r2SCAN+rVV10 gives tetragonal Ag2HgSiSe4 [I-4] a magnetic moment of 0.0 μB/atom.
r2SCAN+rVV10 predicts that kurnakovite (MgB3O3(OH)5·5H2O) has a volume of 8 Å³/atom.
r2SCAN+rVV10 gives Ag2TiTe3 [C2/m] a volume of 25 Å³/atom.
HSEsol predicts that tetragonal BaMg16Zn15Te32 [I-42m] has a formation energy of -0.8 eV/atom.